## VTl2F4 (space group I4/mmm), +0.8% biaxial strain in the (001) plane
LDA results
magnetic moment per atom: 0.42 μB per atom

## Pb2Si3Ge3 (space group Cm)
LDA results
remark: doubtful: it includes the strain energy of another functional's geometry
formation energy per atom: 0.25 eV per atom